Calculated properties

Formula & Space group & System & Functional & Nearest-neighbor Ca-P distance (charge state 0) [Å] & Distance of the Ca atom from the lattice site, charge 0 [Å] & Nearest-neighbor Ca-P distance (charge state -1) [Å] & Distance of the Ca atom from the lattice site, charge -1 [Å] \\
\hline
InAlP2 & P-4m2 & Ca_In defect & r2SCAN meta-GGA & 2.73 & 0.16 & 2.71 & 0.01 \\